{"formula": "BaSrFe2O6", "sg": "P4/mmm", "xc": "r²SCAN", "calculated band gap [eV]": 0.0}
{"formula": "Ti3Co3NiPtAl2", "sg": "Cm", "case": "-1.2% uniaxial strain along [010]", "xc": "PBEsol+DMFT", "largest lasting moment of a d shell in the paramagnet [μB]": 0.599, "largest instantaneous moment of a d shell [μB]": 1.603, "mass enhancement of the quasiparticles": 1.610}
{"formula": "Ag2MoBr6", "sg": "R-3", "xc": "r²SCAN+rVV10", "density of states within about 0.2 eV of the Fermi level [states/eV per atom]": 0.555, "spin polarisation near the Fermi level [%]": 96.26, "largest spin moment on one atom [μB]": 2.076}
{"formula": "ScSb3Se4Te2", "sg": "Cm", "case": "-1% uniaxial strain along [010]", "xc": "r²SCAN+rVV10", "electron effective mass [electron masses]": 0.31}